SnPd$_2$Pt$_2$, (100)-cut slab, t$_{film}$ ≈ 9 Å, surface ∥ parent {100}_tet, Ni replacing the outermost Pd; r2SCAN (remark: doubtful); WF: 4.59 eV
Rh2In2Sn, (10-10) film, about 8 Å thick (on the ordered crystal's own axes); SOGGA; WF: 4.44 eV
Zr$_6$SiSb$_2$ (10$\bar{1}$0) surface (P$\bar{6}$2m, hexagonal), d$_{slab}$ = 19.5 Å; r2SCAN+SOC; WF: 3.76 eV
TaHfC$_2$ (100) surface (P4/nmm, tetragonal), d$_{slab}$ = 9.6 Å; r2SCAN; WF: 3.70 eV